Compound; System; Method; Remark; ¹⁷O quadrupolar coupling constant C_Q [MHz]
a-InGaZnO4 at a low density of 5.24 g/cm³; O atom (bonded to 2 In and 2 Zn at 2.09 to 2.28 Å), defect-free, quenched sample 7; HSE06 on r2SCAN geometries; "such values missed their lab check; a learned potential made the glass"; -2.44